DFT results

An interstitial W atom in m-hafnium(IV) oxide (charge +1, spin 1/2, about C1 symmetry, nucleus: O with 4 Hf at 2.15 to 2.42 Å and 1 W at 2.20 Å, 2.2 Å from the atom with the most spin) was studied in r2SCAN on HSE06 geometries (remark: in a test radical the isotropic part was over 25% off the all-electron value), where its isotropic ¹⁷O hyperfine constant A_iso equals -8.67 MHz and its electron–nuclear dipolar coupling constant T for ¹⁷O (A∥ = A_iso + 2T) equals -3.19 MHz.

Within HSE, an interstitial Pt atom in alpha-quartz silicon(IV) oxide (charge -1, spin 1/2, about C1 symmetry, nucleus: O with 2 Si at 1.62 to 1.63 Å and 1 Pt at 2.34 Å, 2.34 Å from the atom with the most spin) (remark: this charge is never the stable one) is found to have an isotropic ¹⁷O hyperfine constant A_iso of -29.0 MHz, an electron–nuclear dipolar coupling constant T for ¹⁷O (A∥ = A_iso + 2T) of -3.55 MHz, a nuclear quadrupole coupling constant of ¹⁷O of -5.37 MHz, a quadrupolar asymmetry parameter ηQ of 0.50, an atomic spin population (Voronoi partitioning) of 0.032 electrons and a s-orbital spin population in the atom's PAW sphere of 0.003 electrons.

Within DD-PBE0 on HSE06 geometries, a P-on-Al substitution in corundum (aluminum(III) oxide) (charge -3, spin 1/2, about C1 symmetry, nucleus: O with 3 Al at 1.78 to 1.92 Å and 1 P at 1.94 Å, 1.94 Å from the atom with the most spin) (remark: this charge is never the stable one) is found to have an isotropic ¹⁷O hyperfine constant A_iso of -27.3 MHz, an electron–nuclear dipolar coupling constant T for ¹⁷O (A∥ = A_iso + 2T) of -8.57 MHz, a nuclear quadrupole coupling constant of ¹⁷O of -1.69 MHz and an atomic spin population (Voronoi partitioning) of 0.056 electrons.